monolayer CdBr2 on monolayer InSe in antiparallel AbbA AcB stacking, stacking notation starts at the bottom, capitals mark anions, common in-plane lattice imposed on the layers by DFT (LDA) (remark: not checked against measurements) => ΔE_stack w.r.t. AbbA BaC 61.01 meV per unit cell, vertical distance between the nearest atomic planes of adjacent layers 3.725 Å, Δφ (electrostatic potential in vacuum, above minus below) 30.3 mV
gaseous GeEtCl, name: chloro(ethyl)germanium by ωB97M-V//ωB97X-D3(BJ) => Ge(4p) character of the attached electron's orbital at the anion's equilibrium geometry 90 %, Cl(3p) character of the attached electron's orbital at the anion's equilibrium geometry 5 %, rms radius of the added electron's orbital at the anion equilibrium geometry 2.0 Å
initially pristine wurtzite ZnO(10-10) with HCl adsorbed at 8.9 nm⁻², 1.34 nm² supercell by r²SCAN+rVV10 (remark: a rebuilt layer, which a real surface needn't reach) => change in the vacuum level from the unmodified surface, with potentials aligned deep in the slab 1.40 eV
amorphous In-Ga-O with In:Ga = 3:1, O atom (neighbours Ga at 1.83 Å (which has 4 O), In at 2.10 Å (5 O), In at 2.13 Å (5 O); 3.0 Å from the defect) at an O vacancy holding one H (charge +1; as H on metal; the missing O was bonded to 3 In and 1 Ga; nearest metals Ga at 1.7 Å, In at 2.2 Å, In at 2.5 Å, Ga at 3.3 Å and In at 3.4 Å) by DFT (r2SCAN) (remark: not checked against measurements; a learned potential made the glass; without the cell's charged background, about 0.2 eV higher per unit of positive charge; with the core hole its sign may differ) => initial-state contribution to the O 1s binding energy shift from the average over O atoms in the defect-free film 0.01 eV, initial-state O 1s core-level binding energy shift relative to the same atom in the defect-free structure -0.51 eV
OH- and H-covered AlN(10-10), each outermost Al bearing one OH and each outermost N one H, reaction O-H* + Hf(NMe2)4 → O-Hf(NMe2)3* + HNMe2 (first ligand exchange), 0.93 nm² supercell by RPBE//r²SCAN+rVV10 (remark: not checked against measurements) => adsorption energy before reaction (negative if bound) 0.99 eV, reaction energy after desorption of the gaseous product, relative to the separated reactants -0.44 eV, reaction energy at the most stable site found, from separated reactants to separated products -0.29 eV, energy of the adsorbed products relative to the separated reactants, before desorption -0.25 eV, desorption energy of the gas-phase product -0.20 eV
the intermediate in the aqueous cleavage of the Ge-H bond of GeH(SiH3)F-H (a cluster model of SiGe) by water, 3 further explicit waters, in pure water, associative path; at this point: adduct by B3LYP-D4/C-PCM => distance between the central Ge and the leaving H 1.531 Å, d(Ge–O) of the new bond 2.428 Å, angle between the newly bound group and the leaving group at the reaction center 82 deg
interstitial H near the interface of HfO2/SiO2 on Si(001), 0.2 Å into the amorphous SiO2 from interface 1, the upper (001) face of Si against SiO2, bonded to 2 Si at charge +1, bonded to 1 Si at charge -1 by HISS (remark: one site in one model; a metastable level in HSE06; the same calculation in HSE06 missed its lab check) => 0/-1 trap level above the silicon valence band edge 0.99 eV
isolated neutral He–Ba atom pair, lowest electronic state found, unrestricted calculation by scalar-relativistic MP2 (remark: unlike r2SCAN's) => Nα − Nβ at R = 0.9 Å 0.00, Nα − Nβ at R = 1 Å 0.00, Nα − Nβ at R = 1.1 Å 0.00
cubic C in Fd-3m, cubic, Mo(i) center, neutral charge state by HSE06 (partly with r²SCAN force constants) + T-matrix (remark: not checked against measurements; from a small supercell, whose images affect the defect strongly) => resonance frequency for phonon scattering 7.1 THz
cubic AuAl2 in Fm-3m, cubic, (1 1 1)-oriented surface, fluorite-type structure, 17.3 Å slab, relaxed in the 1×1 cell, cut between atomic planes 1.73 Å apart, with Al outermost on both sides, for the Al atom 1.55 Å below the outermost atom by DFT (r2SCAN) => out-of-plane displacement Δz from the bulk site (positive outward) 0.02 Å, in-plane displacement from the bulk position 0.00 Å, net Bader charge 1.81 e, nearest Al–Au separation 2.599 Å
amorphous oxide with a metal composition of In:Ga:Zn = 4:2:3, In atom (neighbours O at 2.02, 2.06, 2.07 and 2.19 Å; nearest metal In at 3.14 Å; 4.83 Å from the defect) at an O vacancy (charge +1; the missing O was bonded to 1 In, 1 Ga and 1 Zn; nearest metals In at 1.5 Å, Zn at 2.1 Å, Zn at 2.8 Å, Ga at 3.2 Å and Ga at 3.4 Å) by DFT (r2SCAN) (remark: not checked against measurements; a learned potential made the glass; this method's Ga and In couplings were 30 to 70% too small in two measured radicals; the isotropic part lacks core polarization; this form is never the stable one in HSE06) => isotropic ¹¹⁵In HFCC 131 MHz, ¹¹⁵In HFCC (smallest-magnitude principal component) 127 MHz, intermediate-magnitude principal value of the ¹¹⁵In hyperfine tensor 128 MHz, largest-magnitude principal value of the ¹¹⁵In hyperfine tensor 139 MHz
isolated Al2O3(001) slab of 6 cation layers built from the θ phase (C2/m), orientation referred to a 11.8 Å × 2.9 Å × 5.6 Å cell, 2×1 periodic cell, after adsorption of 2 H2O per 34 Å² on each face by r²SCAN+rVV10 (remark: not checked against measurements) => energy above the bulk α polymorph (corundum, R-3c) plus free H2O at 0 K 47.2 meV per cation, energy of the crystal that it was cut from relative to the bulk α (corundum, R-3c) phase 76.9 meV per cation